DFT results

Q: What does r²SCAN give for an O–P defect pair (O$_\text{C}$–P$_\text{Si}$) in 4H-SiC (4H polytype, charge +2, Cs symmetry, atom: the defect's O, with 3 Si as neighbours)?
A: The single-atom (Einstein) wavenumber (stiffest axis, with all other atoms held) is 503 cm-1, the single-atom (Einstein) wavenumber (middle axis, with all other atoms held) is 492 cm-1 and the single-atom (Einstein) wavenumber (softest axis, with all other atoms held) is 401 cm-1.

Q: What does r²SCAN give for F on O's site next to N on O's site in cubic Sc2O3 in Ia-3 (charge 0, C1 symmetry, atom: the defect's N, with 4 Sc as neighbours)?
A: The single-atom (Einstein) wavenumber (stiffest axis, with all other atoms held) is 652 cm-1, the single-atom (Einstein) wavenumber (middle axis, with all other atoms held) is 524 cm-1 and the single-atom (Einstein) wavenumber (softest axis, with all other atoms held) is 498 cm-1.

Task: estimate the r²SCAN result for a N–W defect pair (N$_\text{S}$–W$_\text{Mo}$) in 2H-MoS$_{2}$ (2H polytype, at the measured lattice, charge 0, Cs symmetry, atom: the defect's N, with 1 W and 2 Mo as neighbours).
Answer: single-atom (Einstein) wavenumber (stiffest axis, with all other atoms held) 590 cm-1, single-atom (Einstein) wavenumber (middle axis, with all other atoms held) 555 cm-1 and single-atom (Einstein) wavenumber (softest axis, with all other atoms held) 537 cm-1

Q: What does r²SCAN give for a Zn–F defect pair (Zn$_\text{Ga}$–F$_\text{i}$) in Ga1 N1 (charge 0, C1 symmetry, atom: the defect's F, with 1 N and 1 Zn as neighbours) (remark: the structure may be metastable in r2SCAN)?
A: The single-atom (Einstein) wavenumber (stiffest axis, with all other atoms held) is 604 cm-1, the single-atom (Einstein) wavenumber (middle axis, with all other atoms held) is 270 cm-1 and the single-atom (Einstein) wavenumber (softest axis, with all other atoms held) is 164 cm-1.

Q: What does r²SCAN give for a N–O defect pair (N$_\text{Ge}$–O$_\text{i}$) in Ge (at the measured lattice, charge 0, C1 symmetry, atom: the defect's N, with 3 Ge as neighbours) (remark: the cell may be too small)?
A: The single-atom (Einstein) wavenumber (stiffest axis, with all other atoms held) is 616 cm-1, the single-atom (Einstein) wavenumber (middle axis, with all other atoms held) is 514 cm-1 and the single-atom (Einstein) wavenumber (softest axis, with all other atoms held) is 226 cm-1.

Q: What does r²SCAN give for a H–H defect pair (H$_\text{i}$–H$_\text{i}$) in Al1 As1 (charge 0, nearly D2d symmetry, atom: one of the defect's two H, with 1 H as neighbours)?
A: The single-atom (Einstein) wavenumber (stiffest axis, with all other atoms held) is 2818 cm-1, the single-atom (Einstein) wavenumber (middle axis, with all other atoms held) is 662 cm-1 and the single-atom (Einstein) wavenumber (softest axis, with all other atoms held) is 306 cm-1.

Task: estimate the PBEsol at r2SCAN's lattice result for a N–vacancy defect pair (N$_\text{O}$–V$_\text{O}$) in A-La$_{2}$O$_{3}$ (charge -1, at a 4-fold site of O and a 6-fold site of O, Cs symmetry, atom: the defect's N, with 4 La as neighbours).
Answer: single-atom (Einstein) wavenumber (stiffest axis, with all other atoms held) 470 cm-1

Task: estimate the r²SCAN result for a Hf–H defect pair (Hf$_\text{Al}$–H$_\text{i}$) in rhombohedral perovskite LaAlO$_{3}$ (charge +1, C1 symmetry, atom: the defect's H, with 1 O, 1 Hf and 2 La as neighbours) (remark: may depend on the cell's size and k-points).
Answer: single-atom (Einstein) wavenumber (stiffest axis, with all other atoms held) 1111 cm-1, single-atom (Einstein) wavenumber (middle axis, with all other atoms held) 1034 cm-1 and single-atom (Einstein) wavenumber (softest axis, with all other atoms held) 784 cm-1

Task: estimate the r²SCAN result for an Al–C defect pair (Al$_\text{B}$–C$_\text{B}$) in h-BN (at the measured lattice, charge 0, C1 symmetry, atom: the defect's C, with 3 N as neighbours).
Answer: single-atom (Einstein) wavenumber (stiffest axis, with all other atoms held) 1165 cm-1, single-atom (Einstein) wavenumber (middle axis, with all other atoms held) 1088 cm-1 and single-atom (Einstein) wavenumber (softest axis, with all other atoms held) 314 cm-1

Task: estimate the r²SCAN result for Si on Hf's site next to Sr on Hf's site in HfZrO4 in Pc (polar orthorhombic phase, Hf and Zr in alternate (001) planes, charge -2, C1 symmetry, atom: the defect's Si, with 4 O as neighbours).
Answer: single-atom (Einstein) wavenumber (stiffest axis, with all other atoms held) 626 cm-1, single-atom (Einstein) wavenumber (middle axis, with all other atoms held) 576 cm-1 and single-atom (Einstein) wavenumber (softest axis, with all other atoms held) 531 cm-1

Q: What does PBEsol at r2SCAN's lattice give for a Na–vacancy defect pair (Na$_\text{Zn}$–V$_\text{O}$) in O1 Zn1 (charge -1, Cs symmetry, atom: the defect's Na, with 3 O as neighbours)?
A: The single-atom (Einstein) wavenumber (stiffest axis, with all other atoms held) is 281 cm-1.

Task: estimate the RPBE at r2SCAN's lattice result for a Ca–N defect pair (Ca$_\text{Al}$–N$_\text{O}$) in α-Al$_{2}$O$_{3}$ (charge 0, C1 symmetry, atom: the defect's N, with 1 O, 3 Al and 1 Ca as neighbours).
Answer: single-atom (Einstein) wavenumber (stiffest axis, with all other atoms held) 762 cm-1

Task: estimate the r²SCAN result for a substitutional N impurity at the O site in tetragonal SnO (charge -1, S4 but nearly D2d symmetry, atom: the defect's N, with 4 Sn as neighbours).
Answer: single-atom (Einstein) wavenumber (stiffest axis, with all other atoms held) 527 cm-1, single-atom (Einstein) wavenumber (middle axis, with all other atoms held) 523 cm-1 and single-atom (Einstein) wavenumber (softest axis, with all other atoms held) 453 cm-1

Task: estimate the r²SCAN result for Mo on W's site next to P on Se's site in 2H-WSe2 in P63/mmc (2H polytype, at the measured lattice, charge 0, Cs symmetry, atom: the defect's P, with 2 W and 1 Mo as neighbours).
Answer: single-atom (Einstein) wavenumber (stiffest axis, with all other atoms held) 342 cm-1, single-atom (Einstein) wavenumber (middle axis, with all other atoms held) 336 cm-1 and single-atom (Einstein) wavenumber (softest axis, with all other atoms held) 328 cm-1

Q: What does r²SCAN give for B on Si's site next to Si on Hf's site in HfSiO4 in I41/amd (charge -1, Cs symmetry, atom: the defect's B, with 4 O as neighbours)?
A: The single-atom (Einstein) wavenumber (stiffest axis, with all other atoms held) is 881 cm-1, the single-atom (Einstein) wavenumber (middle axis, with all other atoms held) is 852 cm-1 and the single-atom (Einstein) wavenumber (softest axis, with all other atoms held) is 640 cm-1.

Q: What does r²SCAN give for an Al–O defect pair (Al$_\text{Y}$–O$_\text{i}$) in cubic Y$_{2}$O$_{3}$ (charge 0, C1 symmetry, atom: the defect's Al, with 5 O as neighbours)?
A: The single-atom (Einstein) wavenumber (stiffest axis, with all other atoms held) is 445 cm-1, the single-atom (Einstein) wavenumber (middle axis, with all other atoms held) is 419 cm-1 and the single-atom (Einstein) wavenumber (softest axis, with all other atoms held) is 332 cm-1.

Q: What does r²SCAN give for an O–O defect pair (O$_\text{i}$–O$_\text{i}$) in o-HfO$_{2}$ in Pca2$_{1}$ (charge -4, at a 3-fold site of O, C1 symmetry, atom: the defect's O with the shorter distance to its nearest Hf, with 3 Hf and 4 O as neighbours)?
A: The single-atom (Einstein) wavenumber (stiffest axis, with all other atoms held) is 693 cm-1, the single-atom (Einstein) wavenumber (middle axis, with all other atoms held) is 553 cm-1 and the single-atom (Einstein) wavenumber (softest axis, with all other atoms held) is 418 cm-1.

Q: What does r²SCAN give for F on O's site next to a vacancy of N in Si2N2O in Cmc21 (charge -1, C1 symmetry, atom: the defect's F, with 1 Si as neighbours)?
A: The single-atom (Einstein) wavenumber (stiffest axis, with all other atoms held) is 559 cm-1, the single-atom (Einstein) wavenumber (middle axis, with all other atoms held) is 295 cm-1 and the single-atom (Einstein) wavenumber (softest axis, with all other atoms held) is 194 cm-1.

Task: estimate the r²SCAN result for a Be–Si defect pair (Be$_\text{In}$–Si$_\text{In}$) in In1 P1 (charge 0, Cs symmetry, atom: the defect's Si, with 4 P as neighbours) (remark: further local modes may be missing; the cell may be too small).
Answer: single-atom (Einstein) wavenumber (stiffest axis, with all other atoms held) 338 cm-1, single-atom (Einstein) wavenumber (middle axis, with all other atoms held) 334 cm-1 and single-atom (Einstein) wavenumber (softest axis, with all other atoms held) 329 cm-1

Q: What does r²SCAN give for a C–H defect pair (C$_\text{As}$–H$_\text{i}$) in CuAu-I ordered In$_{0.5}$Ga$_{0.5}$As in P$\bar{4}$m2 (In and Ga in alternate (001) planes (the real alloy is mostly random), charge 0, Cs symmetry, atom: the defect's C, with 1 H, 1 Ga and 2 In as neighbours) (remark: the structure may be metastable in r2SCAN)?
A: The single-atom (Einstein) wavenumber (stiffest axis, with all other atoms held) is 861 cm-1, the single-atom (Einstein) wavenumber (middle axis, with all other atoms held) is 591 cm-1 and the single-atom (Einstein) wavenumber (softest axis, with all other atoms held) is 553 cm-1.

Task: estimate the r²SCAN result for a vacancy–H defect pair (V$_\text{Si}$–H$_\text{i}$) in tetragonal O4 Si1 Zr1 in I4$_{1}$/amd (charge -3, C1 but nearly Cs symmetry, atom: the defect's H, with 1 O as neighbours).
Answer: single-atom (Einstein) wavenumber (stiffest axis, with all other atoms held) 3356 cm-1, single-atom (Einstein) wavenumber (middle axis, with all other atoms held) 987 cm-1 and single-atom (Einstein) wavenumber (softest axis, with all other atoms held) 450 cm-1

Q: What does PBEsol at r2SCAN's lattice give for a substitutional N impurity at the O site in beta-Ga$_{2}$O$_{3}$ (charge 0, at a 3-fold site of O, Cs symmetry, atom: the defect's N, with 3 Ga as neighbours)?
A: The single-atom (Einstein) wavenumber (stiffest axis, with all other atoms held) is 692 cm-1.

Task: estimate the r²SCAN result for a Li–H defect pair (Li$_\text{Al}$–H$_\text{i}$) in Al1 N1 (charge +1, Cs symmetry, atom: the defect's H, with 1 N and 1 Li as neighbours) (remark: the ground state's spin is unsure).
Answer: single-atom (Einstein) wavenumber (stiffest axis, with all other atoms held) 3371 cm-1, single-atom (Einstein) wavenumber (middle axis, with all other atoms held) 744 cm-1 and single-atom (Einstein) wavenumber (softest axis, with all other atoms held) 733 cm-1

Task: estimate the r²SCAN result for a C–C defect pair (C$_\text{O}$–C$_\text{O}$) in monoclinic ZrO$_{2}$ in P2$_{1}$/c (charge +1, at a 3-fold site of O, C1 symmetry, atom: the other of the defect's two C, with 1 C and 3 Zr as neighbours).
Answer: single-atom (Einstein) wavenumber (stiffest axis, with all other atoms held) 1203 cm-1, single-atom (Einstein) wavenumber (middle axis, with all other atoms held) 439 cm-1 and single-atom (Einstein) wavenumber (softest axis, with all other atoms held) 403 cm-1